DFT (r2SCAN) predicts that RaFeIO6 in P312 has an E_above_hull of 0.0 meV atom⁻¹, a cohesive energy of 4.16 eV/atom, a mass per unit volume of 5.91 g cm⁻³ and a formation enthalpy with spin-orbit coupling of -1.435 eV/atom. DFT (r2SCAN) gives Dy2CdGe4O12 in P-1 a formation energy from the elements of -2.4 eV/atom. r2SCAN+U gives Fr3PuF7 in Cm a valence band edge splitting ΔE_v between spin channels of 1.12 eV and an energy of the other spin channel's band edge above the conduction band minimum of 0.92 eV. DFT (r2SCAN) predicts that CaPt3Ga4 in P4/mmm has a C11 of 133 GPa, a C12 of 95.4 GPa, a C13 of 115 GPa, a C33 of 158 GPa, a C44 of 23.9 GPa and a C66 of 18.6 GPa.